DFT results

monoclinic indium gallium zinc oxide (InGaZnO4) (P2/m, #10), V_O-Li_Zn, an ordered alloy by HSE06 => E(+/-) - E_VBM 2.86 eV, E_CBM - E(+/-) 0.12 eV